Ni₂GaSi (nickel gallium silicide) [P4/mmm, #123], Co_Ni center, 1 in 16 by SOGGA → density of states within about 0.4 eV of the Fermi level 0.301 states/eV per atom
Cu5Si2S7 [P1], Zn substituting for Si, 1 in 4 by r2SCAN → density of states within about 0.4 eV of the Fermi level 0.498 states/eV per atom